Calculated properties

Task: estimate the optB88-vdW on rev-vdW-DF2 geometries result for an ordered monolayer of the carboxylic acid C9H18O2 (R-COOH → RCOO* + ½ H2, R = octyl) on unmodified iridium (111) (coverage 4.49 molecules nm⁻², 2 per surface cell) (remark: not checked against measurements; noisy by about 0.05 eV).
Answer: φ (uncoated substrate) 5.77 eV